Computed values

O-site C with added F close to the a-SiO2/a-InGaZnO4 interface, within non-crystalline InGaZnO4, 1.7 Å from interface no. 1 by HSE (remark: one site in one model; includes a wider rearrangement of the stack; an unsure charge correction; its depth differs with its charge; not checked against measurements) => Eb(F) referenced to F interstitial 5.1 Å inside a-InGaZnO4, bound > 0, EF = EV of a-InGaZnO4 0.40 eV, binding energy relative to interstitial F 5.1 Å into amorphous InGaZnO4, bound positive, midgap Fermi level of amorphous InGaZnO4 0.40 eV, binding energy (positive if bound) relative to interstitial F 5.1 Å into the amorphous InGaZnO4, Fermi level at the CBM of amorphous InGaZnO4 0.40 eV